First-principles data

Task: estimate the LDA result for ZrTe2 (R-3m).
Answer: volume 29.2 Å³/atom

Q: What does AM05 give for CuBaAs (P-6m2) (lattice fixed to that of BaCuP) (remark: without LO-TO splitting)?
A: The highest zone-center phonon frequency is 247 cm-1.

Experiment gives SeO3 (P-421c) a formation enthalpy of -39.9 kcal/mol (298 K).
Task: estimate the MACE-MPA-0 (machine-learned potential) result for SeO3 (Pnna).
Answer: formation energy -0.35 eV/atom

Q: What does SOGGA give for Al₃GaIn₂As₆ (P3m1)?
A: The formation energy is -0.24 eV/atom.

Task: estimate the HSE06 result for AlAuS₂ (P2/c) (+2.25% [001] uniaxial strain).
Answer: volume 19.1 Å³/atom

Q: What does PBEsol give for Ga₂In₄P₃Sb₃ (Pmm2)?
A: The formation energy is -0.12 eV/atom.

Q: What does LDA give for CuAl2Ga3O8 (R3m) (remark: doubtful: it includes the strain energy of another functional's geometry)?
A: The formation energy is -2.29 eV/atom.

Task: estimate the GW (G₀W₀@r²SCAN) result for Bi₃GaAl₂Rb₃H₃ (R3) (+3% [1-100] uniaxial strain).
Answer: theoretical band gap 0.81 eV

Q: What does PBEsol give for Y₃ZnN (Pmmm) (lattice fixed to that of MgY₃N)?
A: The lowest optical phonon at the zone centre (negative if imaginary) is 62.91 cm⁻¹.

Q: What does PBEsol give for yttrium oxytelluride (Y₂O₂Te) (I4/mmm) (+0.8% [100] uniaxial strain)?
A: The energy relative to the unstrained cell is 0.615 meV/atom and the uniaxial stress, positive in tension is 1.391 GPa.

Q: What does r2SCAN give for Ni₅Ge (P2/m)?
A: The spin polarisation near the Fermi level is -50.21 %, the highest zone-centre vibration of the computed cell is 299.8 cm⁻¹ and the largest spin moment on one atom is 0.532 μB.

Q: What does MACE-MPA-0 (machine-learned potential) give for K₂CsOI (P4/mmm) (remark: doubtful: the cell and its end members may not have kept one structure)?
A: The energy of mixing from K3OI and Cs3OI in the Pm-3m structure is 22.36 meV/atom.

Q: What does r2SCAN give for Li2MgZrSe4 (P2/m)?
A: The hole mass (harmonic mean over directions) is 0.472 m_e.

Task: estimate the r2SCAN result for MoNb₂Ta₃ (Cmmm).
Answer: density of states within about 0.4 eV of the Fermi level 1.123 states/eV per atom, highest zone-centre vibration of the computed cell 214.2 cm⁻¹ and energy of mixing from Nb5Mo and Ta5Mo in the Cmmm structure -15.74 meV/atom

Task: estimate the MS1 result for CuRbC₂ (P4₂/mmc).
Answer: formation energy 0.27 eV/atom

Q: What does PBEsol give for YInSc₂N₄ (R-3m)?
A: The mean electron effective mass is 0.39 m_e.

Q: What does PBEsol give for Si2AsN3 (P21) (remark: doubtful)?
A: The mean electron effective mass is 0.67 m_e.

Q: What does HSE06 give for GaCaSr₂N₃ (P4/mmm)?
A: The theoretical smallest direct gap is 0.390 eV.

Task: estimate the HISS result for Zr₃MgN (Pmmm).
Answer: lowest optical phonon at the zone centre (negative if imaginary) 153.9 cm⁻¹

Task: estimate the r2SCAN result for Ca₄SrO₅ (C2/m).
Answer: theoretical band gap 4.08 eV

Task: estimate the HSE06 result for MnRb₂I₅Br (I4mm).
Answer: density of states within about 0.2 eV of the Fermi level 0.154 states/eV per atom, spin polarisation near the Fermi level 51.94 % and largest spin moment on one atom 3.933 μB

Task: estimate the PET-MAD-S 1.6 (machine-learned potential) result for Rb2InBiI6 (R-3) (-3.6% biaxial strain in the (11-20) plane).
Answer: energy relative to the unstrained cell 3.427 meV/atom and mean in-plane stress, positive in tension -0.654 GPa

Task: estimate the HISS result for Zn₃AuPd₂ (P4/mmm) (P = 5 GPa).
Answer: density of states within about 0.2 eV of the Fermi level 0.190 states/eV per atom

Task: estimate the r²SCAN+SOC result for GaIn₂Zr₃ (P4/mmm).
Answer: density of states within about 0.2 eV of the Fermi level 0.601 states/eV per atom